Computed values

Crystal, Space group, System, Theory, Remark, Surface energy σ [J m⁻²]
KScSeTe, "R3m, no. 160", "(11-20)-oriented surface, t_film = 8.2 Å", HSE03, doubtful: it includes the strain energy of another functional's geometry, 0.39
TiNbMo5, Fmm2, "(010) surface, 11.2 Å film", PBEsol, -, 2.80